| Crystal | Space group | System | Functional | Remark | Result |
|---|---|---|---|---|---|
| C4H6FKN2O6S | P-1, triclinic | p-type carriers | HSE06+SOC | The holes are so heavy that they may hop rather than move in bands, which the calculation assumes | maximum power factor divided by relaxation time at 600 K 2.6 ×10¹⁰ W/(m K² s); maximum power factor divided by relaxation time at 900 K 2.0 ×10¹⁰ W/(m K² s) |
| InGaO3 | R-3, rhombohedral | point defect O_i, in the growth regime where the defect forms most readily | r²SCAN with HSE06 band edges | - | charge-state +3 formation energy (EF at the VB maximum) 0.93 eV |
| Ca2CoRuO6 | P-1, triclinic | - | r²SCAN+U | - | stiffness coefficient c24 12.1 GPa; stiffness coefficient c25 15.8 GPa; stiffness coefficient c26 -12.7 GPa; stiffness coefficient c34 -1.0 GPa; stiffness coefficient c35 26.2 GPa; stiffness coefficient c36 3.0 GPa |
| LaIr3AuB | P6/mmm, hexagonal | - | r2SCAN | - | principal EFG component Vzz at the Ir site -24.2 ×10²¹ V/m²; (Vxx − Vyy)/Vzz at the Ir site 0.72; abs(CQ) for Ir 477 MHz; maximum iridium nuclear quadrupole resonance (NQR) frequency 258 MHz; principal EFG component Vzz at the Au site -25.1 ×10²¹ V/m²; (Vxx − Vyy)/Vzz at the Au site 0.00 |